BaPdAl₃ in Cmcm | r²SCAN | g(EF) 0.37 per eV per atom
Ca₂MgSnN in P4/mmm | r²SCAN | hyperbolic spectral bandwidth Δ(ħω) 0.54 eV | interband ε2 averaged over 800–2500 nm 7.2
Fe₂MoAl in Fm3̄m | r²SCAN | Fe 3d partial density of states at the Fermi level per eV per Fe atom 0.61 | Mo 4d partial density of states at the Fermi level per eV per Mo atom 0.59 | Al 3p partial density of states at the Fermi level per eV per Al atom 0.18
NbRhTe₂ in P2₁/c | r²SCAN+rVV10 | ωp 0.83 eV | Fermi velocity vF (rms) 1.50 ×10⁵ m/s | ρ0 × λ 121 ×10⁻¹⁶ Ω m² | lowest Drude plasma frequency 0.75 eV | maximum Drude plasma frequency 0.94 eV | figure of merit ρλ along the optimal transport axis 100 ×10⁻¹⁶ Ω m²
Mg₅TaPt₆ in Cmmm | r²SCAN | wavelength of the reflectance dip 720 nm | dip reflectance 58 %
Ba2GeBr6 in P21/c | r²SCAN+rVV10 | barium electric field gradient (Vzz) -3.72 ×10²¹ V/m² | asymmetry parameter η of the Ba EFG tensor 0.83 | absolute value of the nuclear quadrupole coupling constant of barium 21.2 MHz | highest-frequency Ba NQR line 11.8 MHz | germanium electric field gradient (Vzz) 2.34 ×10²¹ V/m² | asymmetry parameter η of the Ge EFG tensor 0.99
TaW₈ in I4/mmm | r²SCAN | imaginary part of the interband dielectric function at 0.5 eV 26 | imaginary part of the interband dielectric function at 0.75 eV 29 | imaginary part of the interband dielectric function at 1 eV 28 | imaginary part of the interband dielectric function at 1.25 eV 29 | imaginary part of the interband dielectric function at 1.5 eV 28 | imaginary part of the interband dielectric function at 2 eV 24
NiIn2PuO8 in C2/m | r²SCAN+U shifted to the HSE06 gap | RI (long-wavelength limit) 2.43 | high-frequency dielectric constant 5.91 | real part of the complex refractive index at 589 nm 2.82 | long-wavelength birefringence 0.433 | refractive-index anisotropy at 589 nm 0.931 | direct optical absorption onset E_onset at 1 μm⁻¹ 2.20 eV